ωB97X-D3(BJ) run on gaseous CHFClBr⁺, doublet, cation of: bromochlorofluoromethane finished: bond angle ∠(Br–C–H) = 110 deg, bond angle ∠(Cl–C–F) = 114 deg, bond angle ∠(Cl–C–H) = 113 deg, bond angle ∠(F–C–H) = 114 deg